First-principles data

r2SCAN+rVV10 shifted to the HSE06 gap run on C8H5F3O2 [P21/c] finished: zero-frequency electronic refractive index = 1.71, electronic contribution to the dielectric constant = 2.92, refractive index n (λ = 589 nm) = 1.75, long-wavelength Δn = 0.219, optical birefringence at 589 nm = 0.250, Abbe's number = 21
r2SCAN+U run on monoclinic Tl3NpBr6 [#14] finished: cell volume per atom = 37 A^3/atom
DFT-r2SCAN run on orthorhombic Ba2Ag3Sn [#69] finished: average atomic basin volume of barium from Bader analysis = 29.6 Å3, average atomic basin volume of silver from Bader analysis = 30.5 Å3, average atomic basin volume of tin from Bader analysis = 38.4 Å3
DFT-r2SCAN run on rhombohedral ScAu4Al3 [#166] finished: scandium 3d occupation number per atom = 2.0, occupied Sc 3d band center relative to the Fermi level = -2.26 eV, gold 5d occupation number per atom = 9.6, occupied Au 5d band center relative to the Fermi level = -5.66 eV, aluminum 3p occupation number per atom = 2.4, occupied Al 3p band center relative to the Fermi level = -4.43 eV